Calculated properties

crystal & space group & functional & atomic volume [Å³/atom] \\
\hline
Cu$_3$Pt & Pm$\bar{3}$m & PBE & 13.0 \\
CuSeS & Pca2$_1$ & PET-OMAD-S (machine-learned potential) & 16.9 \\